HfO<sub>2</sub> (polar orthorhombic, No. 29) doped with La and Ta on 6.25% and 6.25% of the cation sites respectively, (001) thin film, in-plane biaxial strain +2%, one Hf<sub>28</sub>La<sub>2</sub>Ta<sub>2</sub>O<sub>64</sub> quasirandom supercell, homogeneous ferroelectric switching with the path passing through the tetragonal polymorph by r2SCAN+rVV10 (remark: not checked against measurements; the tetragonal structure is no minimum here, so the path may pass by others) -> energy of the reversed state relative to the start, with the dopants left in place -6.2 meV per formula unit, spontaneous polarization (half the charge switched along c) 43.6 μC/cm²
InGaZnO4 in P2/m, Sn on Ga's site next to a vacancy of In, with its cations ordered, on the In site with 6 O neighbours at a mean 2.19 Å, net spin 2 μB at charge 0 and 1 μB at charge -1 by HISS (remark: one charge is never the lowest (negative U); the same atoms are lower as another defect; such values missed their lab check) -> vertical emission energy if radiative (electron capture at charge 0) 1.06 eV, vertical photoionization energy (electron release from charge -1) 3.70 eV, vertical emission energy if radiative (hole capture at charge -1) 0.35 eV, vertical photoionization energy (hole release from charge 0) 2.98 eV
clean Mo(110) surface, C atom (in CH3Zn; bonded to 3 H and Zn) of reacted ZnMe2 (split into CH3Zn (on Mo) and CH3 (on Mo)), adsorbate coverage of 0.89 per nm² by r2SCAN+rVV10 (remark: other products may be lower) -> bond length C-H 1.09 Å, bond length C-Zn 1.95 Å, height above the adsorbate-free surface's top heavy atom 4.1 Å
cyclo[CH<sub>2</sub>CH<sub>2</sub>CH<sub>2</sub>CH<sub>2</sub>CH<sub>2</sub>]* → cyclo[CH<sub>2</sub>CH<sub>2</sub>CH<sub>2</sub>CH<sub>2</sub>CH]* + H* on the Sc/Si-terminated ScSi(010) surface (axes c < a < b) by r2SCAN+rVV10//rev-vdW-DF2 (remark: not checked against measurements) -> reaction energy (each species adsorbed separately) -0.10 eV